Simulation summary

A Zn atom (bonded to 4 O at 1.90 to 2.22 Å) in amorphous InGaZnO4 of low density (5.24 g/cm³) (defect-free, quenched sample 7) was studied in r²SCAN with semicore states (remark: such values missed their lab check; a learned potential made the glass), where its ⁶⁷Zn quadrupole coupling constant (C_Q) equals 31.3 MHz.